## Pd2AgZn (P-1, #2)
r2SCAN+SOC results
density of states within about 0.4 eV of the Fermi level: 0.406 states/eV per atom

## beta-tin Ge
DFT (PBEsol) results
density of states within about 0.4 eV of the Fermi level: 0.418 states/eV per atom
highest zone-centre vibration of the computed cell: 205.9 cm⁻¹

## WMoGeSi3 (P4/mmm)
MS2 results
density of states within about 0.4 eV of the Fermi level: 0.122 states/eV per atom

## W3Te4 (P63/m, #176), +3% [1-100] uniaxial strain, lateral dimensions fixed
r2SCAN meta-GGA results
density of states within about 0.4 eV of the Fermi level: 0.589 states/eV per atom
energy relative to the unstrained cell: 4.796 meV/atom
uniaxial stress, positive in tension: 1.908 GPa

## HfZrPt2Ga4 (Amm2)
HSE06 hybrid DFT results
density of states within about 0.4 eV of the Fermi level: 0.298 states/eV per atom
shear modulus (Hill average): 71.23 GPa
Young's modulus (Hill average): 185.8 GPa
highest zone-centre vibration of the computed cell: 254.8 cm⁻¹
energy of mixing from ZrPtGa2 and HfPtGa2 in the Cmcm structure: -0.773 meV/atom
Poisson's ratio (Hill average): 0.304

## ZrVGe (P4/nmm)
optPBE-vdW results
density of states within about 0.4 eV of the Fermi level: 0.547 states/eV per atom

## Zr3Pd4P4 (I-42m, #121)
HSE06 hybrid DFT results
density of states within about 0.4 eV of the Fermi level: 0.168 states/eV per atom

## Hf3TiTa4Ge4 (I4mm)
DFT (PBEsol) results
density of states within about 0.4 eV of the Fermi level: 0.438 states/eV per atom
highest zone-centre vibration of the computed cell: 253.6 cm⁻¹
energy of mixing from HfTaGe and TiTaGe in the P4/nmm structure: 8.318 meV/atom

## LaCo3B2 (P6/mmm, #191)
r2SCAN meta-GGA results
density of states within about 0.4 eV of the Fermi level: 0.552 states/eV per atom
highest zone-centre vibration of the computed cell: 597.2 cm⁻¹

## V3CuAg (Cmcm, #63)
WC results
density of states within about 0.4 eV of the Fermi level: 0.838 states/eV per atom

## La2Co4SbAs3 (Amm2)
r2SCAN+rVV10 results
density of states within about 0.4 eV of the Fermi level: 0.479 states/eV per atom
spin polarisation near the Fermi level: -6.80 %
largest spin moment on one atom: 1.031 μB
energy of mixing from LaCo2As2 and LaCo2Sb2 in the I4/mmm structure: 12.92 meV/atom

## AuSn (P2/m)
HSE06 hybrid DFT results
density of states within about 0.4 eV of the Fermi level: 0.350 states/eV per atom

## BaPt5 (P6/mmm, #191)
AM05 results
density of states within about 0.4 eV of the Fermi level: 0.719 states/eV per atom

## ordered GdCoSi1.5Ge1.5 (C2, #5)
PBEsol+SOC results
density of states within about 0.4 eV of the Fermi level: 0.435 states/eV per atom
largest spin moment on one atom: 6.692 μB
largest orbital moment on one atom, in size: 0.080 μB

## Ti3C2Ge (P63/mmc)
AM05 results
density of states within about 0.4 eV of the Fermi level: 0.318 states/eV per atom

## NaLaVO4 (P4/nmm, #129), -2.25% [001] uniaxial strain
DFT (PBEsol) results
remark: not the ground state
density of states within about 0.4 eV of the Fermi level: 0.465 states/eV per atom
spin polarisation near the Fermi level: 65.48 %
largest spin moment on one atom: 0.548 μB
energy relative to the unstrained cell: 1.723 meV/atom
uniaxial stress, positive in tension: -2.049 GPa

## TaWMo2S8 (P3m1, #156)
HSE06+D3(BJ) results
density of states within about 0.4 eV of the Fermi level: 0.147 states/eV per atom

## W3TiSi8 (P4/mmm, #123)
HLE17 results
density of states within about 0.4 eV of the Fermi level: 0.249 states/eV per atom

## TiMoGeC3 (P3m1, #156), +1.6% equibiaxial strain in (0001), other strain components zero
r2SCAN meta-GGA results
density of states within about 0.4 eV of the Fermi level: 0.179 states/eV per atom
energy relative to the unstrained cell: 9.455 meV/atom
mean in-plane stress, positive in tension: 7.152 GPa

## ordered HgSi0.25Ge0.75Te (P3m1, #156), (0001) in-plane biaxial strain of -1.5%
DFT-LDA results
density of states within about 0.4 eV of the Fermi level: 0.248 states/eV per atom
mean in-plane stress, positive in tension: -0.925 GPa

## Zr3PdZn2 (P4/mmm, #123)
AM05 results
density of states within about 0.4 eV of the Fermi level: 0.782 states/eV per atom

## In6AsP2Sb3 (C2/m, #12)
HSE06 hybrid DFT results
density of states within about 0.4 eV of the Fermi level: 0.385 states/eV per atom
energy of mixing from In2AsSb and In2PSb in the R-3m structure: 0.849 meV/atom

## Sc2Co3Ir3B4 (Cmmm)
r2SCAN meta-GGA results
density of states within about 0.4 eV of the Fermi level: 0.455 states/eV per atom
highest zone-centre vibration of the computed cell: 815.6 cm⁻¹

## Y3N2 (C2/m, #12)
DFT-LDA results
density of states within about 0.4 eV of the Fermi level: 0.450 states/eV per atom

## Ta2RhAl3 (P63/mmc, #194)
HSEsol+SOC results
density of states within about 0.4 eV of the Fermi level: 0.415 states/eV per atom

## CrSe2 (P-3m1, #164)
HSE06 hybrid DFT results
density of states within about 0.4 eV of the Fermi level: 0.380 states/eV per atom
spin polarisation near the Fermi level: 34.19 %
largest spin moment on one atom: 2.994 μB

## Mn3PdAs (P-4m2, #115)
r2SCAN meta-GGA results
density of states within about 0.4 eV of the Fermi level: 0.371 states/eV per atom
highest zone-centre vibration of the computed cell: 292.3 cm⁻¹
largest spin moment on one atom: 4.225 μB

## CuPt3Cd8 (Pm-3m, #221)
DFT (PBEsol) results
density of states within about 0.4 eV of the Fermi level: 0.369 states/eV per atom
shear modulus (Hill average): 12.28 GPa
Young's modulus (Hill average): 35.19 GPa
highest zone-centre vibration of the computed cell: 167.5 cm⁻¹
energy of mixing from PtCd2 and CuCd2 in the Fm-3m structure: 6.610 meV/atom
Poisson's ratio (Hill average): 0.433

## In4Sn4Bi3Sb (P-43m, #215)
r2SCAN+rVV10+SOC results
remark: doubtful
density of states within about 0.4 eV of the Fermi level: 0.430 states/eV per atom

## Cr2FeIr9 (P-3m1, #164)
BLYP results
density of states within about 0.4 eV of the Fermi level: 0.954 states/eV per atom
spin polarisation near the Fermi level: 20.86 %
largest spin moment on one atom: 2.453 μB

## Ni5AuSn6 (R-3, #148), -2.25% equibiaxial strain in (0001), other strain components zero
r2SCAN+SOC results
density of states within about 0.4 eV of the Fermi level: 0.435 states/eV per atom

## Ta2Co3Ru3 (Fmmm, #69)
r2SCAN+rVV10 results
density of states within about 0.4 eV of the Fermi level: 0.977 states/eV per atom